compound	space group	method	resistivity at 300 K [μΩ cm]
tetragonal Zr2TiSi2	P4/mbm, tetragonal	r2SCAN meta-GGA	48.1